Simulation summary

PBEsol predicts that ordered Ge0.25Si0.75 (#115) (+0.8% [100] uniaxial strain) has a volume of 20.7 Å³/atom.